[PBEsol] MgZnSn₂O₆ in Pm, superlattice, 2/2 stacking: mean nearest-neighbour (NN) distance of zinc for a coordination number of 5 = 2.052 Å, mean nearest-neighbour (NN) distance of magnesium for a coordination number of 5 = 2.035 Å